Crystal  Space group  Case  Theory  Remark  Result
a-InGaZnO (In:Ga:Zn = 10:1:1)  -  In atom (bonded to 6 O; 3.29 Å from the defect) at an O vacancy (charge +2; the missing O was bonded to 3 In; nearest metals In at 1.8 Å, In at 2.4 Å, In at 2.5 Å, In at 3.2 Å and In at 3.3 Å)  LAK on r²SCAN geometries  such values missed their lab check, which had only other elements; a learned potential made the glass; the sign means little, as η is near 1  ¹¹⁵In NMR quadrupolar coupling parameter C_Q 90 MHz
a-InGaZnO (In:Ga:Zn = 1:1:4)  -  H atom (neighbours Zn at 1.60 Å (which has 3 O), Zn at 1.89 Å (4 O); nearest O at 2.78 and 2.78 Å) at an O vacancy holding one H (charge 0; as H on metal; the missing O was bonded to 1 Ga and 2 Zn; nearest metals Zn at 1.7 Å, Ga at 1.8 Å, Zn at 2.1 Å, Zn at 3.1 Å and Zn at 3.2 Å)  r2SCAN  not checked against measurements; a learned potential made the glass; it may ionize in a larger cell; this form is never the stable one in HSE06  isotropic part of the ¹H hyperfine tensor 150 MHz; principal hyperfine parameter Aii of ¹H (smallest in magnitude) 147 MHz; middle eigenvalue of the ¹H hyperfine matrix (ordered by magnitude) 148 MHz; ¹H HFCC (largest-magnitude principal component) 155 MHz
antipolar orthorhombic (Pbca) ZrO2 with La on 6.25% of the cation sites and compensating vacancies on 1.56% of the O sites  -  clamped to the polar phase's (111) plane at -2% biaxial strain, in its own lowest orientation, one quasi-random Zr30La2O63 cell  r²SCAN+rVV10  not checked against measurements  ΔE vs. polar Pca21 film -4.3 meV per formula unit
SnF₄ (001)  -  reaction Sn(OCH3)3* + F* + Si(CH3)3(OCH3)(g) → Sn(OCH3)4* + SiF(CH3)3(g) at a top Sn atom (originally bonded to 6 F), A = 1.65 nm² per surface cell  HSE06-D3(BJ)//r²SCAN+rVV10  not checked against measurements; a state may be metastable  ΔE_rxn for the ligand-uptake step 0.13 eV
w-aluminum nitride  -  Ga–Si complex (GaAl–SiAl), charge +1, C1 symmetry, atom: the defect's Si, with 4 N as neighbours  RPBE at r²SCAN's lattice  -  highest local vibrational mode (LVM) frequency with only this atom allowed to move 552 cm-1
HCOOH adsorbed on an amorphous HfO₂ surface carrying 6.7 F per nm²  -  coverage 0.84 per nm², reacted: split into CHO2 (on Hf) and H (on O), 1 O-H bond opened  rev-vdW-DF2//r²SCAN+rVV10  not checked against measurements; one small patch, and a learned potential made the glass; the surface is metastable, as it has a lower form; other products may be lower  reaction energy for chemisorption from the gas, with reaction at the surface (negative = exothermic) -1.45 eV
macedonite (lead titanate)  -  Be atom occupying a Ti lattice site (BeTi)  r²SCAN with HSE06 band edges  the host's gap is unsure; the carriers probably lie mostly on the host's atoms  (0/−2) CTL above the VBM 0.45 eV; (0/−2) CTL below the CBM 2.61 eV
beta-gallium oxide  C2/m  F–Ge complex (FO–GeGa), charge 0, on the O site with 3 Ga at 1.84 to 1.94 Å and the Ga site with 4 O at 1.84 to 1.87 Å, atom: Ga with 1 F at 1.84 Å and 5 O at 1.87 to 2.21 Å, 1.8 Å from the defect  PBEsol ΔSCF on r²SCAN geometries  such values missed their lab check, which had only other elements  Ga 2p BE shift referenced to the same crystallographic site in the pristine host 0.18 eV; ΔEB(Ga 2p) relative to the perfect-crystal Ga site average 0.12 eV
rutile SnO2  P42/mnm  Y on Sn's site, charge 0, spin 1/2, about Cs symmetry, nucleus: Sn with 6 O at 2.06 to 2.08 Å, 3.63 Å from the atom with the most spin  r²SCAN on HSE06 geometries  the isotropic part lacks core polarization  ¹¹⁹Sn isotropic hyperfine parameter 25.3 MHz; A_dip(¹¹⁹Sn) (A∥ = A_iso + 2A_dip) -0.39 MHz
iodine-doped P6₃mc ZnO with 1.39% substitution on the oxygen sublattice (5.9×10²⁰ dopant atoms/cm³)  -  neutral dopants on a regular lattice, r2SCAN cell of the dopant-free crystal, SOC off  r2SCAN  not checked against measurements  rigid-band EF − E_CBM of the pure host at equal electron concentration 0.869 eV; DOS(EF) of the pristine host under equivalent rigid-band electron doping 1.4e+21 per eV per cm³
amorphous indium zinc oxide with an atomic In:Zn ratio of 5:1  -  O atom (of a hydroxyl; neighbours In at 2.12 Å (which has 5 O), In at 2.21 Å (6 O); H at 0.993 Å; 0.99 Å from the defect) at interstitial H (charge +1; as a hydroxyl; nearest metals In at 2.6 Å, In at 2.7 Å, In at 2.8 Å, In at 2.9 Å and In at 3.1 Å), smeared by 1 eV, energy axis anchored to the peak position measured for ZnO  LAK with a full core hole on r²SCAN geometries  not checked against measurements; a learned potential made the glass  O K-edge XAS peak cross-section (1st of 2 peaks) 0.70 Mb; O K-edge absorption cross section at the 2nd of 2 peaks 1.32 Mb
Cl_O-doped α-Ga₂O₃ (R-3c) at 4.17% O-site occupancy (2.6×10^21 cm^-3)  -  neutral dopants on a regular lattice, r2SCAN cell of the dopant-free crystal, SOC off  TASK on r²SCAN geometries  the same calculation in HSE06 missed its lab check  computed band gap change of the undoped host at the same electron concentration in a jellium background -0.072 eV; optical effective mass for the same electron doping modelled by a uniform neutralising background instead of dopants 0.537 m0; Drude plasma frequency of the pristine host with the same electron concentration and a uniform compensating background 2.58 eV
amorphous indium gallium oxide with an atomic In:Ga ratio of 3:1  -  O atom (bonded to 3 In and 1 Ga; 3.16 Å from the defect) at an O vacancy with one H 3.2 Å away (charge -1; as H on metal; the missing O was bonded to 4 In; the metals nearest to the vacant site are In at 1.8 Å, In at 1.8 Å, In at 2.4 Å, In at 3.8 Å and In at 3.8 Å)  HSE06 on r²SCAN geometries  such values missed their lab check; a learned potential made the glass; metals trap two of the electrons, and in HSE06 such forms are almost never as stable as charge +1  ¹⁷O quadrupole coupling constant (C_Q) 2.39 MHz
Au monomer on Ag(110)  -  -  transition-state theory on PBEsol with r²SCAN+rVV10's prefactor  the same calculation in r2SCAN+rVV10 missed its lab check on barriers  adatom hop rate per path along the second-easiest diffusion direction at 25 °C 1.1e-07 s⁻¹; adatom hop rate per path along the second-easiest diffusion direction at 100 °C 0.00082 s⁻¹; adatom hop rate per path along the second-easiest diffusion direction at 250 °C 21 s⁻¹; adatom hop rate per path along the second-easiest diffusion direction at 400 °C 5900 s⁻¹
H-covered Si(110)  -  neutral Ga atom on Si's site, 1.25 nm² cell  r²SCAN+rVV10  -  mean length of the Ga atom's bonds to the host (in the top atomic layer) 2.42 Å; mean length of the Ga atom's bonds to the host (in the second atomic layer) 2.40 Å; mean length of the Ga atom's bonds to the host (in the third atomic layer) 2.38 Å; mean length of the Ga atom's bonds to the host (in the fourth atomic layer) 2.38 Å; mean length of the Ga atom's bonds to the host (in the sixth atomic layer) 2.38 Å; mean length of the Ga atom's bonds to the host (in the top atomic layer, without that site's H) 2.36 Å
a-InGaZnO (In:Ga:Zn = 2:1:3)  -  In atom (bonded to 6 O at 2.12 to 2.38 Å), non-defective cell, melt-quench realization 6  LAK on r²SCAN geometries  such values missed their lab check, which had only other elements; a learned potential made the glass  ¹¹⁵In NMR quadrupolar coupling parameter C_Q 176 MHz
vacant O site near the amorphous HfO₂/monolayer MoS₂ interface  -  distance to interface 2 = 6.1 Å, in a-HfO₂, Hf coordination number 3  HSE06+D3(BJ)  one site in one model; one charge is only metastable; not converged with the cell's size; a lower structure may be missing; this method missed its lab check; includes rebonding  vertical +1 → +2 transition level above the valence band maximum of monolayer MoS₂ 1.54 eV; reorganisation energy released in charge state +2 after vertical charge transition from +1 2.10 eV; mass-weighted structural difference between the equilibrium geometries in charge states +2 and +1 15.1 amu^½ Å
O vacancy with added H near the amorphous HfO₂/amorphous InGaZnO₄ interface  -  distance from interface 1 into the amorphous HfO₂: 1.9 Å  HISS  one site in one model; includes a wider rearrangement of the stack; a lower structure may be missing; the passivant doesn't stay bonded at the defect; not checked against measurements  energy gain on capture of a free H atom (positive if bound), Fermi level at the a-InGaZnO₄ valence band maximum 6.65 eV; binding energy with respect to atomic H (positive = exothermic binding) at EF = EV + Eg/2 of amorphous InGaZnO₄ 4.87 eV; H binding energy with EF at the conduction band edge of a-InGaZnO₄ (free-atom reference, positive = bound) 3.10 eV
an O vacancy in amorphous In-W-Zn oxide (In:W:Zn = 3:1:2)  -  mean over 4 sites with 1 In + 1 Zn around the O site  HSE06  a learned potential made the glass; not checked against measurements  lowest single-hop barrier, charge +2, vacancy moving 0.65 eV
ferroelectric Pca2_1 Hf₀.₅Zr₀.₅O₂(001) film sandwiched between Ti-terminated TiN(111) electrodes under short-circuit conditions  -  8 cation planes thick, ordered alloy, rock-salt TiN strained to fit the film, abrupt single-domain model, polarization counted from cubic fluorite, with La in place of all the outermost cations and 1/2 O removed for each outermost cation at its top interface  PBEsol with a finer k-mesh on r²SCAN+rVV10 geometries  not checked against measurements  ΔE (Pup state minus P_down state) -0.23 J m-2
initially clean Al(100) after adsorption of 6.3 Br atoms per nm²  -  removal of one surface atom as AlBr(g), A = 1.27 nm² per surface cell  r²SCAN+rVV10  not checked against measurements; a rebuilt layer, which a real surface needn't reach; an upper bound  energy cost of removal at the easiest site found, with any ligands abstracted from the surface 2.56 eV
amorphous InGaZnO₄ surface carrying 6.9 × 10¹⁴ OH/cm²  -  band of the O-H stretch of weakly hydrogen-bonded OH bonded to Ga (one mode per cell) at the reacting site before the step O-H* + HfCl4 → O-HfCl3* + HCl, A_cell = 1.2 nm²  rev-vdW-DF2  not checked against measurements; one small patch, and a learned potential made the glass  out-of-plane IR intensity per cell 5.8 km/mol
amorphous gallium zinc oxide with an atomic Ga:Zn ratio of 1:1  -  Ga atom (with a share of the trapped electrons; neighbours O at 1.92, 1.92 and 2.07 Å; nearest metal Zn at 2.36 Å; 3.43 Å from the defect) at interstitial H (charge -1; as a hydroxyl; nearest metals Ga at 2.4 Å, Zn at 2.5 Å, Zn at 2.5 Å, Ga at 2.8 Å and Ga at 3.0 Å)  HSE06 ΔSCF on r²SCAN geometries  not checked against measurements; a learned potential made the glass; metals trap two of the electrons; without the cell's charged background, about 0.2 eV higher per unit of positive charge  ΔEB(Ga 2p) with respect to the pristine-film Ga average -0.69 eV
titanium  P6₃/mmc  interstitial Ar (Arᵢ) diffusion, highest saddle point for 3D diffusion, Ar coordinated by 6 Ti, host Ti displaced from lattice sites  r2SCAN  -  shortest Ar-Ti interatomic distance 2.37 Å; Ar–vacancy distance (vacancy on the nearest ideal Ti site) 1.14 Å; Ar jump distance 1.88 Å
BCl₃ adsorbed on OH-terminated Si(111), with one OH on each top Si atom  -  0.87 intact molecules per nm²  r²SCAN+rVV10  an idealized termination; a bond of the surface opens  adsorbate-induced shift of the vacuum level 1.17 eV
reaction Ru(C2H5)Cp(CO)2* → Ru(C2H5)(CO)2* + (Cp)* on Ru(10-15) precovered with 4.1 C2H5 per nm²  -  lateral cell area: 1.69 nm²  rev-vdW-DF2  this method missed its lab check on clean surfaces' barriers; the barrier may be far too high, as the path may not begin at the reactant's lowest pose; the saddle has no imaginary mode on a rigid slab; DFT didn't follow the whole path  barrier height from the adsorbed reactant to the transition state 1.09 eV
[Sr(C₄H₄O₆)(H₂O)₆] in aqueous solution  -  dodecahedral, singlet, ligand bound by 2 carboxyl O, protonated at alcohol O ×2; ligand, in any protonation state: L-tartrate  B3LYP-D4/C-PCM with no outer waters  -  O-H bond distance (most positive H) 0.970 Å; zero-point vibrational energy (ZPVE) 611.1 kJ/mol; ligancy of Sr 8
amorphous indium gallium oxide with an atomic In:Ga ratio of 1:5  -  O atom (bonded to 1 In and 2 Ga; 3.31 Å from the defect) at an O vacancy holding one H (charge +1; as H on metal; the missing O was bonded to 1 In and 2 Ga; nearest metals Ga at 1.7 Å, In at 2.2 Å, Ga at 2.8 Å, Ga at 3.0 Å and Ga at 3.3 Å)  HSE06 on r²SCAN geometries  such values missed their lab check; a learned potential made the glass; includes a lasting rearrangement of the glass; the sign means little, as η is near 1  ¹⁷O quadrupole coupling constant (C_Q) 5.29 MHz
amorphous gallium zinc oxide with an atomic Ga:Zn ratio of 5:1  -  H atom (neighbours Zn at 1.61 Å (which has 3 O), Ga at 1.75 Å (4 O); nearest O at 2.35 and 2.41 Å) at interstitial H (charge -1; as H on metal; nearest metals Zn at 1.6 Å, Ga at 1.7 Å, Ga at 3.0 Å, Ga at 3.1 Å and Ga at 3.6 Å)  LAK on r²SCAN geometries  such values missed their lab check, which had only other elements; a learned potential made the glass; usually not the lowest form at this charge  ²H QCC (C_Q) 0.068 MHz; EFG asymmetry parameter η 0.42
NaCl-type AlN with 12.5% Be and 12.5% Hf substitution on the cation sublattice  -  fully relaxed, single Al₃₆Be₆Hf₆N₄₈ SQS  r2SCAN  the same calculation in HSE06 missed its lab check  computed Eg (counting any defect levels) 2.68 eV
Pd-site vacancy at the Si-terminated surface of the MnP-type PdSi(001) slab  -  unreconstructed surface, lowest-energy termination  PBEsol  the same calculation in r2SCAN missed its lab check on pure metals' adatoms; its lowest form is Si vacancy plus Pd vacancy plus Si adatom; a lower path may exist; a lower form of the defect may exist; may depend on the cell's size; this ideal face wouldn't be stable in equilibrium  migration energy barrier in the [010] direction 1.83 eV; migration energy in the [010] direction referenced to the lowest metastable state on the path 0.92 eV; saddle-point energy for hopping along [010], referenced to the unreconstructed defect 1.61 eV
In–N bond breaking in In(OH)F(H₂O)-NHIn(OH)₂(H₂O) (InN model cluster) by H₂O₂(aq) with its O–O bond retained  -  microsolvated by 3 extra waters, 1 mol/L etchant, metal binds the entering ligand first  r²SCAN-D4/SMD//B3LYP-D4  this method missed its lab check; includes the metal's uptake of water; the metal may hold too few waters; forms with a further bridge, which can be much lower, were left out  free energy of the pre-reaction complex with respect to the isolated reactants at 25 °C -54.2 kJ/mol; ΔG of TS1 for In-O bond formation at 25 °C with respect to the separate reactants -38.1 kJ/mol; relative Gibbs energy ΔG of the intermediate (bond uncleaved, incoming non-water group bound to the metal, 25 °C, separated reactants as zero) -57.6 kJ/mol; free energy of the second transition state (In–N bond breaking and hydrogen transfer) with respect to the isolated reactants at 25 °C 3.2 kJ/mol; ΔG of the product complex vs. separated reactants (25 °C) -49.4 kJ/mol